First-principles data

* cubic Ti3SnC (No. 221), (100) face: r2SCAN meta-GGA DFT-r2SCAN adsorption energy of atomic hydrogen -0.752 eV
* orthorhombic NaHf4N5 (No. 71), (010) face: r2SCAN meta-GGA DFT-r2SCAN adsorption energy of atomic hydrogen -0.45 eV
* rock-salt TiN (Fm-3m), (100) surface: r2SCAN meta-GGA DFT-r2SCAN adsorption energy of atomic hydrogen 0.255 eV
* SrNiGe2 (Cmcm), (110) surface: r2SCAN meta-GGA DFT-r2SCAN adsorption energy of atomic hydrogen -0.129 eV, CO adsorption energy (r2SCAN) -1.27 eV, r²SCAN adsorption energy difference ΔE_H − ΔE_CO 1.14 eV
* rhombohedral Ta8Ir (No. 148), slab: large: r2SCAN meta-GGA DFT-r2SCAN adsorption energy of atomic hydrogen -1.133 eV
* tetragonal Hf5Si4 (No. 92): r2SCAN meta-GGA DFT-r2SCAN adsorption energy of atomic hydrogen -1.37 eV
* oP10-CrB4, (101) face: r2SCAN meta-GGA DFT-r2SCAN adsorption energy of atomic hydrogen -0.71 eV, DFT-r2SCAN adsorption energy of atomic chlorine -1.10 eV, hydrogen adsorption energy minus chlorine adsorption energy with the r2SCAN meta-GGA functional 0.38 eV
* monoclinic Ca2RhIrO6 (No. 12), (10-1) face: r2SCAN meta-GGA DFT-r2SCAN adsorption energy of atomic hydrogen -1.396 eV, CO adsorption energy (r2SCAN) -1.64 eV, r²SCAN adsorption energy difference ΔE_H − ΔE_CO 0.25 eV
* cubic Sr2Rh (No. 225), (111) face: r2SCAN meta-GGA DFT-r2SCAN adsorption energy of atomic hydrogen -0.88 eV, CO adsorption energy (r2SCAN) -2.62 eV, r²SCAN adsorption energy difference ΔE_H − ΔE_CO 1.74 eV
* orthorhombic Ca7Pb3O2 (No. 65), (010) face: r2SCAN meta-GGA DFT-r2SCAN adsorption energy of atomic hydrogen -0.05 eV
* monoclinic Pd5Se2 (No. 15): r2SCAN meta-GGA DFT-r2SCAN adsorption energy of atomic hydrogen -0.39 eV
* rhombohedral Ti4C3N (No. 166), (01-18) face: r2SCAN meta-GGA DFT-r2SCAN adsorption energy of atomic hydrogen -0.337 eV